Q: What does r²SCAN give for Sc₆Ge₂SeS₃ (space group C2/m, no. 12)?
A: The interband contribution to ε_2 at 3 eV is 8.4 and the interband contribution to ε_2 at 5 eV is 6.9.

Task: estimate the r²SCAN result for hafnium zirconium tantalum nitride (Hf₃Zr₂TaN₆) (space group C2/m, no. 12).
Answer: interband contribution to ε_2 at 3 eV 1.8 and interband contribution to ε_2 at 5 eV 2.5

Q: What does r²SCAN give for La₁₂ZnAl₃ intermetallic (space group P4/mmm, no. 123)?
A: The interband contribution to ε_2 at 0.5 eV is 65, the interband contribution to ε_2 at 0.75 eV is 42, the interband contribution to ε_2 at 1 eV is 47, the interband contribution to ε_2 at 1.25 eV is 42, the interband contribution to ε_2 at 1.5 eV is 34 and the interband contribution to ε_2 at 2 eV is 28.

Q: What does r²SCAN give for Nb4SiSb2 (space group I4/mcm)?
A: The interband contribution to ε_2 at 0.5 eV is 37, the interband contribution to ε_2 at 0.75 eV is 30, the interband contribution to ε_2 at 1 eV is 25, the interband contribution to ε_2 at 1.25 eV is 23, the interband contribution to ε_2 at 1.5 eV is 27 and the interband contribution to ε_2 at 2 eV is 23.

Q: What does r²SCAN give for CaSc₄Rh₅ intermetallic (space group P4/mmm, no. 123)?
A: The interband contribution to ε_2 at 0.5 eV is 91, the interband contribution to ε_2 at 0.75 eV is 47, the interband contribution to ε_2 at 1 eV is 38, the interband contribution to ε_2 at 1.25 eV is 25, the interband contribution to ε_2 at 1.5 eV is 17 and the interband contribution to ε_2 at 2 eV is 9.9.

Task: estimate the r²SCAN result for nickel aluminum silicide (Ni₄Al₃Si) (space group P4/mmm, no. 123).
Answer: interband contribution to ε_2 at 3 eV 12 and interband contribution to ε_2 at 5 eV 8.9

Task: estimate the r²SCAN result for La₃Rh₂PdSn₃ intermetallic (space group P6̄2m, no. 189).
Answer: interband contribution to ε_2 at 0.5 eV 23, interband contribution to ε_2 at 0.75 eV 13, interband contribution to ε_2 at 1 eV 20, interband contribution to ε_2 at 1.25 eV 28, interband contribution to ε_2 at 1.5 eV 26 and interband contribution to ε_2 at 2 eV 22

Task: estimate the r²SCAN result for NiRuAl₂ intermetallic (space group P4/mmm, no. 123).
Answer: interband contribution to ε_2 at 3 eV 9.3 and interband contribution to ε_2 at 5 eV 6.9

Task: estimate the r²SCAN+rVV10 result for calcium yttrium antimonide (CaY₂Sb₂) (space group P4/mbm, no. 127).
Answer: interband contribution to ε_2 at 0.5 eV 23, interband contribution to ε_2 at 0.75 eV 19, interband contribution to ε_2 at 1 eV 15, interband contribution to ε_2 at 1.25 eV 18, interband contribution to ε_2 at 1.5 eV 12 and interband contribution to ε_2 at 2 eV 11

Q: What does r²SCAN give for Y₂RhAu intermetallic (space group Amm2, no. 38)?
A: The interband contribution to ε_2 at 0.5 eV is 46, the interband contribution to ε_2 at 0.75 eV is 51, the interband contribution to ε_2 at 1 eV is 33, the interband contribution to ε_2 at 1.25 eV is 25, the interband contribution to ε_2 at 1.5 eV is 19 and the interband contribution to ε_2 at 2 eV is 16.

Task: estimate the r²SCAN result for Zr₁₀Si₃Sb₃ (space group P6̄2m, no. 189).
Answer: interband contribution to ε_2 at 0.5 eV 57, interband contribution to ε_2 at 0.75 eV 41, interband contribution to ε_2 at 1 eV 28, interband contribution to ε_2 at 1.25 eV 25, interband contribution to ε_2 at 1.5 eV 26 and interband contribution to ε_2 at 2 eV 18

Q: What does r²SCAN give for Sc3Rh5B2 (space group P4/mbm)?
A: The interband contribution to ε_2 at 3 eV is 12 and the interband contribution to ε_2 at 5 eV is 13.